{"formula": "polar o-phase (Pca21) ZrO2 (101) film with 8 layers of metal ions and vacuum on both sides", "case": "polar axis c, with 3 H2O taken up on each face per 37 Å² cell", "xc": "r²SCAN+rVV10", "remark": "not checked against measurements; it may have no barrier to the lower form; only metastable", "mean bond length in cation plane 7 from the P+ surface [Å]": 2.145, "mean bond length in cation plane 8 from the P+ surface [Å]": 2.134}
{"formula": "polar o-phase (Pca21) HfO2 (101) film with 8 layers of metal ions and vacuum on both sides", "case": "polar axis c, 1×2 cell, with 1 × (O²⁻ added on the positive face and O²⁻ taken off on the negative face) per 73 Å² cell", "xc": "r²SCAN+rVV10", "remark": "not checked against measurements", "mean bond length in cation plane 7 from the P+ surface [Å]": 2.115, "mean bond length in cation plane 8 from the P+ surface [Å]": 2.061}
{"formula": "a free-standing (111) film of 8 cation layers cut from polar orthorhombic (Pca21) Hf0.5Zr0.5O2", "case": "polar axis c, Hf and Zr in alternate planes, with 4 H2O taken up on each face and 1 × (H⁺ taken off on the positive face and H⁺ added on the negative face) per 45 Å² cell", "xc": "r²SCAN+rVV10", "remark": "not checked against measurements", "mean bond length in cation plane 7 from the P+ surface [Å]": 2.139, "mean bond length in cation plane 8 from the P+ surface [Å]": 2.141}